When an ultrathin sheet of Sc2CF2 (P-3m1) (4 monolayers) is calculated with HSE12s, the calculated smallest direct gap is 2.419 eV.